Computed values

Compound; Symmetry; System; Functional; Result
Sr3Al2N4; Pnna; electrons; r2SCAN + SOC; "Seebeck coefficient S at T = 600 K and doping concentration 1e+18 cm⁻³ -459 μV K⁻¹; Seebeck coefficient S at T = 600 K and doping concentration 1e+19 cm⁻³ -266 μV K⁻¹; Seebeck coefficient S at T = 600 K and doping concentration 1e+20 cm⁻³ -103 μV K⁻¹"
WMo2Se6; P3m1; -; r2SCAN+rVV10 and r2SCAN; "Fröhlich polaron constant α of conduction electrons 0.024; electron polaron binding energy 0.87 meV; polaron effective mass m*p (electron) 0.64 m_0; hole Fröhlich coupling constant 0.031; polaronic binding energy of a hole 1.1 meV; polaron mass for holes 1.0 m_0"
cubic Ca6RuO8; #225; -; DFT-HSE06; "high-frequency relative permittivity 3.52; refractive index n 1.88; birefringence Δn 0.000; reflectance in the transparent region below the gap 0.093; electronic polarizability 22.9 Å³ per formula unit"
tetragonal BaLaCuO2(BO3); #100; -; DFT-r2SCAN; cV(298 K) 0.397 J g⁻¹ K⁻¹
tetragonal K3PdH5; #127; negative charge carriers (e⁻); HSE06 + SOC; maximum PF/τ at room temperature with a Seebeck coefficient of at least 100 μV/K in magnitude 12 ×10¹⁰ W/(m K² s)
Ba6SbP3; P21/m; at 600 K; r2SCAN+rVV10; "cubic anharmonicity of the forces at classical thermal amplitudes as a percentage of the harmonic term 29; percent 4-phonon contribution to τ⁻¹ of heat-carrying phonons 10; tunnelling contribution as a percentage of thermal conductivity 33"
triclinic BaGa2(P2O7)2; #2; -; DFT-r2SCAN; E_f -2.51 eV/atom
orthorhombic KNa2AuO2; #58; -; DFT-r2SCAN; "single-axis rms displacement u_rms (K, 298 K) 0.142 Å; single-axis rms displacement u_rms (Na, 298 K) 0.134 Å; single-axis rms displacement u_rms (Au, 298 K) 0.105 Å; single-axis rms displacement u_rms (O, 298 K) 0.119 Å"